First-principles data

PBEsol predicts that Nb3VO10 [Pm] has a directionally averaged hole effective mass (harmonic mean) of 2.090 m0.